Calculated properties

r²SCAN molecular dynamics run on dimerized Si(100) (2×1) with a single F chemisorbed on every dimer atom, recoil ejection of Si from the surface, Si launched straight out along the surface normal, 4×Si-Si bonds, 2.71 Å under the highest atom, A = 1.18 nm², T = 0 K (remark: this method missed its lab check on differences between elements' cohesive energies; it passes close to another atom; from the kinematics of one elastic head-on hit from behind, so not a sputtering threshold) finished: minimum incident He ion energy to reach the recoil threshold = 29.7 eV, minimum incident Ne ion energy to reach the recoil threshold = 13.3 eV, minimum incident Ar ion energy to reach the recoil threshold = 13.4 eV, minimum incident Kr ion energy to reach the recoil threshold = 17.2 eV, minimum incident Xe ion energy to reach the recoil threshold = 22.3 eV, threshold electron energy for knock-on ejection = 145 keV
HSE06 run on N on O's site near the interface of amorphous HfO2 on amorphous InGaZn4O7, 0.7 Å into the amorphous HfO2 from interface 2, at a site bonded to 3 Hf (remark: one site in one model; a metastable level; includes a wider rearrangement of the stack; not converged with the cell's size; this method missed its lab check) finished: thermodynamic transition level ε(+2/+1) relative to the valence band maximum of amorphous InGaZn4O7 = 2.03 eV, thermodynamic transition level (+2/+1), energy below the conduction band minimum of amorphous InGaZn4O7 = 0.45 eV, thermodynamic transition level ε(+2/+1) relative to the valence band maximum of amorphous HfO2 = 2.03 eV, thermodynamic transition level (+2/+1), energy below the conduction band minimum of amorphous HfO2 = 3.53 eV
r²SCAN-D4/SMD//B3LYP-D4 run on the aqueous cleavage of the Si-N bond of SiF3-N(CH3)2 (a cluster model of SiCN) by water (helped by H3PO4), 3 further explicit waters, etchant at 1 mol/L, associative path (remark: this method missed its lab check; the change with temperature is unreliable; rough, as its top isn't a saddle; ωB97M-V's Si-N barriers are far below those from measured etch rates) finished: log10 k (Eyring, per bond, k in s⁻¹, 80 °C, 1 M etchant) = 4.2, log10 k (Eyring, per bond, k in s⁻¹, 160 °C, 1 M etchant) = 6.0
PBEsol on rescaled r²SCAN geometries run on titanium disilicide (Cmcm, no. 63), free-standing 1.36 nm diameter [100] nanowire, periodic Ti12Si24 cell of 36 atoms, current parallel to the wire, at 300 K (remark: not checked against measurements; functionals differ widely on its moments; its moments gain little, and may vanish with more k-points) finished: ballistic Landauer conductance = 9.09 G₀, ballistic conductance per unit cross-sectional area = 0.492 ×10¹⁵ S/m², ballistic conductance per unit area relative to bulk = 1.30, fraction of bulk conductivity at the same constant scattering time = 0.713, relative contribution of the majority spin channel to the total ballistic conductance = 50 %
r²SCAN run on bixbyite indium sesquioxide (Ia-3, no. 206), Mg_In, In site with 6 O ligands, mean bond length 2.19 Å, net spin moment 2 μB when the charge is +1 and 1 μB when it is 0 (remark: the same atoms are lower as another defect; one charge would lose its carrier to a band; the host also self-traps holes; from an extrapolated curve; such barriers missed their lab check, and real ones can be far lower) finished: height of the crossing point above the initial-state minimum in the configuration coordinate diagram, hole capture at q = 0 = 0.10 eV, Marcus hole-capture barrier, q = 0 = 0.10 eV
harmonic transition-state theory on optB88-vdW//rev-vdW-DF2 run on reaction RhCp(CO)2* + O* → Rh(cyclo[CCHCHCHCH])(CO)2* + OH* on Rh(211) precovered with 7.9 O per nm², surface cell area 1.78 nm² (remark: the same calculation in rev-vdW-DF2 missed its lab check on clean surfaces' barriers; the layer rearranges into a higher form than its reference, and a lower one may exist; an adsorbate's ring lies on the surface, and has nearly left its metal; the barrier may be too high, as the path starts above the reactants' lowest state; may be too fast, as any rise to the separated fragments isn't counted) finished: log10 of the forward rate constant in site⁻¹ s⁻¹ at 200 °C and unit coverages = -3.3, log10 of the forward rate constant in site⁻¹ s⁻¹ at 300 °C and unit coverages = -0.4, log10 of the forward rate constant in site⁻¹ s⁻¹ at 400 °C and unit coverages = 1.7
r²SCAN+rVV10 on rev-vdW-DF2 geometries run on unpassivated (110) face of rutile-structured TiO2, ordered monolayer of the carboxylic acid C12H22O2 (R-COOH → RCOO* + H*, R = undec-10-enyl, H* on a surface anion), molecular coverage 5.23 nm⁻², 2 per periodic cell (remark: not checked against measurements; sensitive to the slab's thickness; not every molecule is bonded to the surface; protons moved, so the layer isn't quite the equation's product) finished: per-molecule reaction energy ΔEr (from the uncoated surface and gaseous reactant, ΔEr < 0 favorable) = -2.26 eV
r²SCAN+rVV10 with HSE06 band edges run on BiSbTe3 (P2/m, no. 10), Mo_Sb, atomically ordered alloy, growth limit most favourable to defect formation, molybdenum and antimony chemical potentials of -0.48 and 0 eV, respectively, measured from the elements (remark: an unsure finite-size correction; the defect may not keep this charge in a larger cell; not checked against measurements) finished: formation energy E_f of the defect with charge +2 for a Fermi level at the top of the valence band = 1.47 eV, formation energy E_f of the defect with charge +1 for a Fermi level at the top of the valence band = 1.21 eV
harmonic transition-state theory on RPBE//rev-vdW-DF2 run on CH2CCHCCH2* → CH2CCHCCH* + H* step on the (001) face of Al/Cu-terminated η2-CuAl, indexed with b < c < a finished: log10 of the forward rate constant in s⁻¹ at 200 °C = -1.4, log10 of the forward rate constant in s⁻¹ at 300 °C = 1.2, log10 of the forward rate constant in s⁻¹ at 400 °C = 3.0, log10 of the reverse reaction rate per site in s⁻¹ at unit coverages and 300 °C = 5.6
HSE06 ΔSCF on r²SCAN geometries run on amorphous indium gallium oxide with an atomic In:Ga ratio of 1:2, O atom (neighbours Ga at 1.87 Å (which has 4 O), In at 2.08 Å (5 O), In at 2.11 Å (5 O)), pristine, quenched model 8 (remark: not checked against measurements; a learned potential made the glass) finished: O 1s BE shift vs. mean O BE of the defect-free film = -0.16 eV
r²SCAN run on wurtzite beryllium monoxide, Ge diffusing interstitially, path: the lowest for long-range travel within one plane, charge 0 (remark: a rival form or path lies close; not checked against measurements) finished: minimum eigenvalue of ΔPij = Pij(saddle) − ⟨Pij(ground state)⟩, averaged over orientations, P being the elastic dipole tensor (positive for expansion) = -12.1 eV, intermediate principal value of the saddle-point elastic dipole tensor relative to the orientation-averaged ground state (positive = expansive) = 11.6 eV, largest principal value of the saddle-point elastic dipole tensor relative to the orientationally averaged ground-state dipole tensor (positive for lattice expansion) = 15.2 eV
optB88-vdW//rev-vdW-DF2 run on RhCl(CO)2 adsorbed on Si-terminated MnP-type RhSi(011) (axes b < a < c) precovered with 7.6 I per nm², 1.58 nm² cell (remark: the same calculation in rev-vdW-DF2 missed its lab check on clean surfaces) finished: binding energy to the surface (negative if bound) = -1.44 eV
LAK ΔSCF on r²SCAN geometries run on amorphous In-Ga-Zn oxide (In:Ga:Zn = 2:3:1), O atom (of those within 4 Å) whose 1s level changes most at interstitial H (charge -1) (remark: not checked against measurements; a learned potential made the glass; without the cell's charged background, about 0.2 eV higher per unit of positive charge; some sites aren't minima in HSE06; some sites include a lasting rearrangement of the glass; most sites probably have a lower form) finished: O 1s core-level shift (CLS) averaged over the 3 sites with 1 In, 1 Ga and 1 Zn as bonded neighbours, referenced to the mean O binding energy in the defect-free film = -0.63 eV
rev-vdW-DF2 run on formation of cyclo[CH(CH3)CH2N(CH3)2SiO]* and H* from cyclo[CH(CH3)CH2N(CH3)2SiHO]* on the Ni(111) facet finished: silicon-hydrogen distance in the activated complex (bond being broken) = 1.94 angstrom, abs(ν_imag) at the TS, rigid slab = 271 cm^-1, Bader charge on the adsorbate in the transition state (net) = 0.60 e, ZPE(TS) − ZPE(reactant state) = -0.04 eV
HSE06 run on Ge4Se3S (P-1, no. 2), Au_Ge, ordered alloy, 2i site coordinated by 1 S and 2 Se, mean distance 2.53 Å (remark: spin-orbit coupling matters here, and is left out; may be too deep; less sure for a partly filled d or f shell) finished: charge-state transition level (0/-) referenced to the VBM = 0.17 eV, charge-state transition level (0/-) under the CBM = 1.29 eV
r²SCAN+rVV10 run on Ge(111):H (1 H per top Ge), etch step (*Ge)GeHCl2 + H2O(g) → *GeH + GeHCl2(OH)(g) (H2O breaking the last Ge-Ge back bond), 1.25 nm² surface cell (remark: its k-points omit Γ, so the gap may be too wide) finished: computed gap between the highest occupied and lowest unoccupied levels of the thin slab before reaction, including surface states = 1.49 eV, computed electronic band gap of the thin slab in the transition structure, with surface states included = 1.43 eV, computed band gap Eg of the thin slab after reaction (surface states included, any gas-phase product removed) = 1.49 eV